When MnO/ZnO/Mo(100) under 1.2% compressive strain is calculated with VASP (PBE+U), the work function W is 2.82 eV, the ordering energy ΔE is 18.4 meV, the 2D stress of the film is -2.14 N/m and the separation work is 2.88 J m-2.
When gold (100) with layers of MgO, MnO and MgO (bottom to top) at −1% strain is calculated with our DFT code (PBE), the work function W is 3.14 eV, the ordering energy ΔE is -36.0 meV, the 2D stress of the film is -1.47 N/m and the separation work is 1.57 J m-2.
When NiO/NiO/NiO/Au(100) under 2% compressive strain is calculated with VASP (PBE+U), the work function W is 4.03 eV, the ordering energy ΔE is 65.7 meV and the separation work is 0.342 J m-2.
We ran VASP (PBE+U) on MgO/MnO/Mo(100) at −0.3% strain and found that its work function W is 2.79 eV, its ordering energy ΔE is -53.1 meV, its 2D stress of the film is 2.31 N/m and its separation work is 2.53 J m-2.
When the Ir/Co1/Ni3/Co1/Rh1/Ru1/Zn1 stack under −2.5% strain is calculated with Quantum ESPRESSO (ultrasoft), the work function W is 4.66 eV.
When platinum with successive overlayers of Co3, Pd1 and Ag1 (strain −0.5%) is calculated with Quantum ESPRESSO (ultrasoft), the work function W is 4.69 eV and the ideal work of separation of the cap layer is 4.14 J m-2.
When NiO/NiO/MgO/Ag(100) at −1.5% strain is calculated with our DFT code (r2SCAN), the work function W is 3.55 eV, the ordering energy ΔE is 121 meV, the 2D stress of the film is -1.99 N/m and the separation work is 0.585 J m-2.
When Ir/Co1/Ni3/Co1/Rh1/Zn1 at −2.5% strain is calculated with Quantum ESPRESSO (ultrasoft), the work function W is 4.59 eV.